DFT results

formula	system	functional	remark	shortest intracluster Ta–Ta distance [angstrom]	shortest interatomic distance to Te in the surface [angstrom]	Q_Bader of the cluster [e]	Hirshfeld net spin population N↑ − N↓ of the cluster [μB]	adhesion energy from a single-point free-cluster reference at the supported geometry (positive if bound) [eV]
cluster of 4 Ta atoms on a MoTe2 monolayer	lowest-energy 2D structure, lying flat	r2SCAN+rVV10	the flat form isn't level	2.45	2.75	1.16	1.1	4.33